DFT results

With PBEsol (partly with r2SCAN force constants) + T-matrix and Boltzmann transport, we obtain for substitutional As on the O site (As_O) in wurtzite BeO [P6₃mc] (charge -1, defect conc. 1E20 cm-3, w/o free-carrier scattering) (remark: the same calculation in r2SCAN missed its lab check on dopants that give free carriers; the defect's scattering is probably a little low; the change in the bonds probably reaches beyond the atoms calculated) a lattice thermal conductivity perpendicular to the c axis at 300 K of 136 W/(m K) and a lattice thermal conductivity along the c axis at 300 K of 149 W/(m K). Calculations on the gas-phase dissociation SnH(CF3)⁺ → SnH⁺ + CF3 with ωB97M-V//ωB97X-D3(BJ) (remark: not checked against measurements) yield an E_diss at 0 K of 0.69 eV. With r2SCAN+rVV10, we obtain for Al_2 on clean α-Al₂O₃(0001) (no reaction with the surface) (remark: this method missed its lab check) an energy of the heaped or upright form less the flat-lying form of -0.19 eV. Calculations on the reaction O-H* + IMe → O* and (IMe·H)* (IMe = 1,3-dimethylimidazol-2-ylidene) on amorphous SiO₂ film surface with an areal OH density of 4.1/nm² (1.45 nm² surface unit cell, gas-phase pressure of 10 Pa) with transition-state theory on optB88-vdW//r2SCAN+rVV10 (remark: r2SCAN+rVV10 missed its lab check on sticking probabilities; no saddle was found; one patch of a glass that a learned potential made; the product can fall back, so it assumes a further step that takes 1 s; the reference surface relaxed to a lower form; the slab has a lower form) yield a log10 of the net turnover frequency in s⁻¹ at 150 °C, neglecting competing reactions of 4.4, a log10 of the net turnover frequency in s⁻¹ at 250 °C, neglecting competing reactions of 4.4, a log10 of the net turnover frequency in s⁻¹ at 350 °C, neglecting competing reactions of 4.2 and a log10 of the net turnover frequency in s⁻¹ at 450 °C, neglecting competing reactions of 2.4. Calculations on the gas-phase reaction Al(N(CH3)2)2(dmap) → Al(CH3N(CH3)CH2CH(CH2)O)(N(CH3)2) + HN(CH3)2 (dmap: 1-dimethylamino-2-propoxide) with r2SCAN-D4//PBE0-D3(BJ) (remark: the same calculation in ωB97M-V missed its lab check on main-group barriers; the saddle lies below the separated products) yield an activation enthalpy of an individual reaction step at 298 K of 206.8 kJ mol⁻¹. Calculations on Ta3Be2 [P4/mbm] with PBEsol (remark: not checked against measurements; the phonons aren't converged) yield an a-axis ρ₀λ figure of merit in the constant-mean-free-path approximation of 11.1 ×10⁻¹⁶ Ω m², a ρ₀λ product along c (constant mean free path approximation) of 7.03 ×10⁻¹⁶ Ω m² and an orientation-averaged ρ₀λ figure of merit in the constant-mean-free-path approximation of 9.29 ×10⁻¹⁶ Ω m². With harmonic transition-state theory on RPBE//rev-vdW-DF2, we obtain for the reaction Ru(acac)3* → Ru(CH3C(O)CHC(CH2)O)(acac)2* + H* on Ru(0001) (acac: acetylacetonate) a log10 of the reaction probability per gas-surface collision at 300 °C of -20.1. With r2SCAN with spin–orbit coupling + Boltzmann transport with a constant mean free path, we obtain for hexagonal LiYGa₄ [P6̄m2] (r2SCAN-relaxed structure) (remark: not checked against measurements) a transverse Lorentz-force magnetoresistance Δρ/ρ (mean over three axes, B × MFP = 100 T nm) of 2.6 %, a transverse Lorentz-force magnetoresistance Δρ/ρ (mean over three axes, B × MFP = 1000 T nm) of 150 %, a three-axis-averaged longitudinal orbital magnetoresistance at Bλ = 100 T·nm of 0.27 % and a three-axis-averaged longitudinal orbital magnetoresistance at Bλ = 1000 T·nm of 5.6 %. With rev-vdW-DF2, we obtain for the reaction NH₃* + O* → NH₂* + OH* on the Ir(111) surface (remark: this method missed its lab check) an activation barrier with respect to the separately adsorbed reactants of 1.03 eV. Calculations on substitutional C on the Ti site (C_Ti) in cubic perovskite SrTiO₃ (Δμi = 0 for all elements, relative to the elemental phases) with r2SCAN with HSE06 band edges (remark: not checked against measurements) yield a formation energy with the Fermi level at midgap of 7.63 eV and a stable charge state q at midgap EF of 0.00 e. Calculations on the gas-phase dissociative electron attachment e⁻ + SiBrI3 → SiI3⁻ + Br with PBE0-D3(BJ)//ωB97X-D3(BJ) (remark: not checked against measurements) yield a thermochemical onset at 0 K of 0.38 eV. With HSE06-D3(BJ)//r2SCAN+rVV10, we obtain for the reaction Mg (adatom) + In (top layer) → Mg (top layer) + In (adatom) (incorporation of an adatom) on clean (101̄0) surface of InN (1.61 nm² slab cell) (remark: not checked against measurements) an E_inc (negative = favorable) of -1.38 eV. Calculations on perovskite SrTiO3 with 1 Hf for Ti in 4 formula units (stress-free) with PBEsol (remark: not checked against measurements) yield a formation energy relative to 0.75 perovskite SrTiO₃ + 0.25 perovskite SrHfO₃ of 52.6 meV per formula unit. With HSE06 ΔSCF on r2SCAN geometries, we obtain for an In atom (with a share of the trapped electrons; neighbours O at 2.12, 2.17, 2.20 and 2.25 Å; nearest metal In at 2.87 Å; 2.12 Å from the defect) at an O vacancy holding one H (charge -1; as H on metal; the missing O was bonded to 3 In; nearest metals In at 2.1 Å, In at 2.1 Å, In at 2.2 Å, Ga at 3.3 Å and In at 3.3 Å) in amorphous multicomponent oxide with In, Ga and Zn cations in a mole ratio of 2:1:2 (remark: not checked against measurements; a learned potential made the glass; metals trap two of the electrons, and in HSE06 such forms are almost never as stable as charge +1; without the cell's charged background, about 0.2 eV higher per unit of positive charge) an In 3d core-level shift (CLS) from the mean In binding energy in the pristine film of -0.21 eV. Calculations on wurtzite-type Al₀.₇₅Sc₀.₂₅N containing Zr at 6.25% of cation sites and charge-balancing cation vacancies at 2.08% of cation sites (cell and ions relaxed to zero stress, single Al₃₂Sc₁₂Zr₃N₄₈ SQS cell) with PBEsol (remark: the same calculation in r2SCAN+rVV10 missed its lab check) yield an ordinary component of the high-frequency dielectric tensor, E ⊥ c of 5.49 and an electronic contribution-only relative permittivity ε∞,33, 3 ∥ c of 5.86. Calculations on Cl loss from GeHF₂Cl⁺ to give GeHF₂⁺ in the gas phase with ωB97M-V//ωB97X-D3(BJ) (remark: not checked against measurements) yield an E_diss at 0 K of 1.05 eV.